Calculations on hexagonal Al3BC (P63/mmc) with r²SCAN+rVV10 yield a crystallographic density D_x of 2.86 g/cc and an E_coh of 5.24 eV atom⁻¹. With r²SCAN, we obtain for LuAlB4 (Cmmm) a width of the hyperbolic energy window of 0.00 eV, a chroma C* of 4, a CIE 1976 lightness (L*) of 74, a CIELAB red–green component of 3, a b* color value (+ yellow, − blue) of 2 and a smallest principal plasma frequency ħω_p of 3.19 eV. Calculations on trigonal AsTeI (P3m1) with r²SCAN+D4 yield a crystallographic density D_x of 5.65 g/cc and an E_compound − E_competing phases of -26 meV atom⁻¹. Calculations on tetragonal SrCaO4 (I41/amd) with HSE yield a volume per atom of 13 Å^3/atom.